Simulation summary

At the r²SCAN level, gallosilicate sodalite Na$_{4}$Ga$_{3}$Si$_{3}$O$_{12}$Cl (at T = 300 K) shows a frequency at which the normalised accumulated lattice thermal conductivity for 100 nm crystallites reaches 50% of 48 1/cm and a frequency at which the normalised accumulated lattice thermal conductivity for 100 nm crystallites reaches 90% of 118 1/cm.
According to r2SCAN+rVV10, Ba3Sn2S7 (P21/c) (at 300 K) has a frequency at which the normalised accumulated lattice thermal conductivity for 100 nm crystallites reaches 50% of 25 1/cm and a frequency at which the normalised accumulated lattice thermal conductivity for 100 nm crystallites reaches 90% of 96 1/cm.
At the r²SCAN level, half-Heusler HfNiSi (at T = 300 K) shows a frequency at which the normalised accumulated lattice thermal conductivity for 100 nm crystallites reaches 50% of 88 1/cm and a frequency at which the normalised accumulated lattice thermal conductivity for 100 nm crystallites reaches 90% of 138 1/cm.
According to r2SCAN+rVV10, BaCaAgBi (F-43m) (at 300 K) has a frequency at which the normalised accumulated lattice thermal conductivity for 100 nm crystallites reaches 50% of 33 1/cm and a frequency at which the normalised accumulated lattice thermal conductivity for 100 nm crystallites reaches 90% of 103 1/cm.
According to r²SCAN, Ce$_{2}$CdO$_{2}$Se$_{2}$ (P4$_{2}$/nmc) (at T = 600 K) has a frequency at which the normalised accumulated lattice thermal conductivity for 100 nm crystallites reaches 50% of 65 1/cm and a frequency at which the normalised accumulated lattice thermal conductivity for 100 nm crystallites reaches 90% of 361 1/cm.
According to r2SCAN+rVV10, orthorhombic silicon phosphide (at T = 300 K) has a frequency at which the normalised accumulated lattice thermal conductivity for 100 nm crystallites reaches 50% of 113 1/cm and a frequency at which the normalised accumulated lattice thermal conductivity for 100 nm crystallites reaches 90% of 206 1/cm.
At the r2SCAN+rVV10 level, RhSF (P3m1) (at T = 600 K) shows a frequency at which the normalised accumulated lattice thermal conductivity for 100 nm crystallites reaches 50% of 106 1/cm and a frequency at which the normalised accumulated lattice thermal conductivity for 100 nm crystallites reaches 90% of 173 1/cm.
At the r²SCAN level, the magnesium manganese scandium sulfide Mg$_{2}$MnSc$_{2}$S$_{6}$ (C2/m) (at T = 600 K) shows a frequency at which the normalised accumulated lattice thermal conductivity for 100 nm crystallites reaches 50% of 70 1/cm and a frequency at which the normalised accumulated lattice thermal conductivity for 100 nm crystallites reaches 90% of 292 1/cm.